Calculated properties

compound	space group	case	theory	result
Tl2SrPbI6	C2/m	-3% biaxial strain in the (001) plane	DFT (r2SCAN)	longest distance from I to its first shell of neighbours 3.603 Å; strain normal to the (001) plane 2.661 %
Tl2ClI	Amm2	-2.4% biaxial strain in the (001) plane	rev-vdW-DF2	longest distance from I to its first shell of neighbours 3.769 Å; strain normal to the (001) plane 1.013 %
CdGeI4	Pm	-1.5% uniaxial strain along [010]	PBE+D3(BJ)	longest distance from I to its first shell of neighbours 3.019 Å; mean transverse strain 0.422 %
CsGeI2Br	Pmmm	-1.6% biaxial strain in the (001) plane	DFT-PBEsol	longest distance from I to its first shell of neighbours 2.992 Å; strain normal to the (001) plane 1.072 %
PdSbI	Pca21	-1.5% biaxial strain in the (001) plane	PBE+D3(BJ)	longest distance from I to its first shell of neighbours 3.095 Å; strain normal to the (001) plane 1.853 %
Cs3La3Si2I4	Cc	-0.5% biaxial strain in the (001) plane	DFT-PBE	longest distance from I to its first shell of neighbours 3.807 Å; strain normal to the (001) plane 0.467 %
demicheleite-(I) (BiSI)	-	+3% uniaxial strain along [010]	PBE+D3(BJ)	longest distance from I to its first shell of neighbours 3.223 Å; mean transverse strain -1.313 %
AgCu5I6	Pm	-0.75% uniaxial strain along [010]	DFT-PBE	longest distance from I to its first shell of neighbours 2.827 Å; mean transverse strain 0.244 %
Sn2F3I	Cmcm	+0.5% uniaxial strain along [100]	DFT-PBEsol	longest distance from I to its first shell of neighbours 3.799 Å; mean transverse strain -0.134 %
NiI2	C2/m	-2.4% uniaxial strain along [100]	rVV10	longest distance from I to its first shell of neighbours 2.774 Å; mean transverse strain 0.704 %
Bi4AsTe4I	C2/m	+2% biaxial strain in the (100) plane	PBE+D3(BJ)	longest distance from I to its first shell of neighbours 3.335 Å; strain normal to the (100) plane -2.345 %
SSeI4	Cmmm	-	rev-vdW-DF2	longest distance from I to its first shell of neighbours 2.818 Å
SbSeI	Pnma	+0.5% uniaxial strain along [100]	PBE+D3(BJ)	longest distance from I to its first shell of neighbours 3.151 Å; mean transverse strain -0.123 %
ordered ZrI1.5Br1.5	Pm	at 1.5 GPa	PBE+D3(BJ)	longest distance from I to its first shell of neighbours 2.880 Å; change in volume -8.334 %
ordered InCl0.5I0.5	Amm2	-1.5% uniaxial strain along [010]	rev-vdW-DF2	longest distance from I to its first shell of neighbours 3.319 Å; mean transverse strain 0.612 %
Ag5PS4I2	Amm2	-1% biaxial strain in the (001) plane	DFT-PBEsol	longest distance from I to its first shell of neighbours 3.148 Å; strain normal to the (001) plane 1.762 %
SrBiO2I	Cmcm	-	DFT-PBEsol	longest distance from I to its first shell of neighbours 4.542 Å
Au2BrI	Amm2	-	PBE+D3(BJ)	longest distance from I to its first shell of neighbours 2.678 Å
LuNbP2I2	Pm	+3% biaxial strain in the (100) plane	PBE+D3(BJ)	longest distance from I to its first shell of neighbours 3.139 Å; strain normal to the (100) plane -1.315 %
LiInBr2I2	P2/m	+1% biaxial strain in the (100) plane	PBE+D3(BJ)	longest distance from I to its first shell of neighbours 2.957 Å; strain normal to the (100) plane -0.547 %
beta-BiI	C2/m	+2.25% uniaxial strain along [100]	PBE+D3(BJ)	longest distance from I to its first shell of neighbours 3.129 Å; mean transverse strain -0.728 %
La2Cl3I3	Amm2	-1.5% uniaxial strain along [100]	PBE+D3(BJ)	longest distance from I to its first shell of neighbours 3.891 Å; mean transverse strain 0.342 %
Cs2PdI2F4	C2/m	+2.4% biaxial strain in the (010) plane	DFT-PBE	longest distance from I to its first shell of neighbours 3.098 Å
Cs2Ge2Br3I3	Cm	-2.4% biaxial strain in the (001) plane	DFT-PBEsol	longest distance from I to its first shell of neighbours 2.815 Å; strain normal to the (001) plane 0.821 %